Calculated properties

HfZr2TiSi8 [Amm2, #38] was studied in MACE-MPA-0 (machine-learned potential), where its wavenumber of the lowest-lying optical phonon at the Brillouin zone centre (negative if imaginary) equals 119.9 1/cm.
A sheet of CaH2O2 (-3% biaxial strain in its plane) was studied in PBEsol, where its wavenumber of the lowest-lying optical phonon at the Brillouin zone centre (negative if imaginary) equals 239.9 1/cm.
Bi2TiAlO6 [P4/mmm, #123] was studied in PBEsol, where its wavenumber of the lowest-lying optical phonon at the Brillouin zone centre (negative if imaginary) equals -159.6 1/cm.
Within LDA, Tl [P63/mmc, #194] is found to have a wavenumber of the lowest-lying optical phonon at the Brillouin zone centre (negative if imaginary) of 33.54 1/cm.
Cs4HfGeCl12 [R-3m, #166] was studied in PET-OMat-S (machine-learned potential), where its wavenumber of the lowest-lying optical phonon at the Brillouin zone centre (negative if imaginary) equals 21.89 1/cm.
Sc2CS [R3m] was studied in PET-MAD-S 1.6 (machine-learned potential), where its wavenumber of the lowest-lying optical phonon at the Brillouin zone centre (negative if imaginary) equals 63.78 1/cm.
Within EAM (force field), B2 MgAu [Pm-3m, #221] (+3% biaxial strain in the (111) plane) is found to have a wavenumber of the lowest-lying optical phonon at the Brillouin zone centre (negative if imaginary) of 215.7 1/cm.
Al2PAs [R3m] (-1% uniaxial strain along [1-100]) was studied in PBEsol, where its wavenumber of the lowest-lying optical phonon at the Brillouin zone centre (negative if imaginary) equals 84.10 1/cm, its direction-averaged optical dielectric constant equals 8.887 and its long-wavelength index of refraction (isotropic average) equals 2.981.
RbKCl2 [P4/mmm, #123] (+1% uniaxial strain along [100]) was studied in r2SCAN, where its wavenumber of the lowest-lying optical phonon at the Brillouin zone centre (negative if imaginary) equals 46.05 1/cm, its direction-averaged optical dielectric constant equals 2.239 and its long-wavelength index of refraction (isotropic average) equals 1.496.
Within PBE+D3, rhombohedral Bi2Se3 [R-3m] is found to have a wavenumber of the lowest-lying optical phonon at the Brillouin zone centre (negative if imaginary) of 42.82 1/cm.
wurtzite ZnS [P63mc, #186] (+2.25% uniaxial strain along [0001]) was studied in PBEsol, where its wavenumber of the lowest-lying optical phonon at the Brillouin zone centre (negative if imaginary) equals 73.74 1/cm.
CsCl-type LiAg (+2% uniaxial strain along [110], other dimensions held) was studied in PBEsol, where its wavenumber of the lowest-lying optical phonon at the Brillouin zone centre (negative if imaginary) equals 319.8 1/cm.
Within PBEsol, InC [P63mc, #186] (on the lattice of InN) is found to have a wavenumber of the lowest-lying optical phonon at the Brillouin zone centre (negative if imaginary) of 68.80 1/cm.
A nanosheet of WTe2 was studied in SCAN, where its wavenumber of the lowest-lying optical phonon at the Brillouin zone centre (negative if imaginary) equals 122.3 1/cm.
Within PBEsol, BaAlSiH [P3m1, #156] (-2.4% biaxial strain in the (0001) plane) is found to have a wavenumber of the lowest-lying optical phonon at the Brillouin zone centre (negative if imaginary) of 145.5 1/cm.
Within PBEsol, HfSiC2 [P63mc, #186] (on the lattice of TiSiC2) is found to have a wavenumber of the lowest-lying optical phonon at the Brillouin zone centre (negative if imaginary) of -48.91 1/cm.
Within LDA, ZB GaAs (+3% uniaxial strain along [110]) is found to have a wavenumber of the lowest-lying optical phonon at the Brillouin zone centre (negative if imaginary) of 262.2 1/cm.
GeHf5N8 [R-3m] was studied in PET-MAD-S 1.6 (machine-learned potential), where its wavenumber of the lowest-lying optical phonon at the Brillouin zone centre (negative if imaginary) equals 73.55 1/cm.
Within LDA, a nanosheet of ZnGeI6 is found to have a wavenumber of the lowest-lying optical phonon at the Brillouin zone centre (negative if imaginary) of 38.10 1/cm.
TaNb3As2N2 [Pmm2, #25] was studied in PBEsol, where its wavenumber of the lowest-lying optical phonon at the Brillouin zone centre (negative if imaginary) equals 67.14 1/cm.
Within revPBE, a nanosheet of VS2 is found to have a wavenumber of the lowest-lying optical phonon at the Brillouin zone centre (negative if imaginary) of 199.2 1/cm.
In2PSb [P-4m2] was studied in LDA, where its wavenumber of the lowest-lying optical phonon at the Brillouin zone centre (negative if imaginary) equals 48.04 1/cm.
Within MACE-MPA-0 (machine-learned potential), AlB2-type HfB2 [P6/mmm, #191] is found to have a wavenumber of the lowest-lying optical phonon at the Brillouin zone centre (negative if imaginary) of 363.6 1/cm.
Within RPBE, ScAlN2 [P4/mmm, #123] (-1% uniaxial strain along [100]) is found to have a wavenumber of the lowest-lying optical phonon at the Brillouin zone centre (negative if imaginary) of 73.92 1/cm.